When a 2D slab of ZrHfS2Te2 (space group P2/m) (1 monolayer) is calculated with HISS+SOC (remark: doubtful: the gap is so narrow that the bands may be crossed or inverted), the theoretical band gap is 0.1 eV.
We ran HSE06 hybrid DFT on a (100)-oriented IrRuBaGe2 surface (space group I-4m2) (12.8-Å-thick slab) and found that its theoretical band gap is 0.0 eV.
When a (11-20)-oriented CoCuK2H6 surface (space group P-3m1) (11.1-Å-thick slab) is calculated with DFT-LDA, the theoretical band gap is 0.9 eV.
We ran HSE06 hybrid DFT on a (110)-oriented CaC4O4 surface (space group I4_1/amd) (9.7-Å-thick slab) and found that its theoretical band gap is 5.0 eV.
When the (11-20) surface of MgPb3S4 (space group R-3m) (8.1 Å film) is calculated with HSE06 hybrid DFT, the theoretical band gap is 2.5 eV.
When a (110)-oriented HgPb2O2Cl2 surface (space group C2/m) (3.7-Å-thick slab) is calculated with DFT-LDA, the theoretical band gap is 3.1 eV.
We ran HSE06 hybrid DFT on a (100)-oriented PdCoP surface (space group P4/nmm) (3.6-Å-thick slab) and found that its theoretical band gap is 0.0 eV.
We ran HSE06 hybrid DFT on PtRhMnMg (space group F-43m) and found that its theoretical band gap is 0.0 eV.
We ran HSE06 hybrid DFT on Ni4La2Sb2CN (space group C2/m) and found that its theoretical band gap is 0.0 eV.
When a (100) slab of BiPdCa (~11 Å thick, indexed on the ordered crystal's axes) is calculated with r2SCAN meta-GGA, the theoretical band gap is 0.0 eV.
When a (010)-oriented MgCaF4 surface (space group C2/c) (10.8-Å-thick slab) is calculated with DFT (PBEsol), the theoretical band gap is 6.5 eV.
When a (10-10)-oriented NbAlC2 surface (space group R-3m) (9.0-Å-thick slab) is calculated with DFT (PBEsol), the theoretical band gap is 0.0 eV.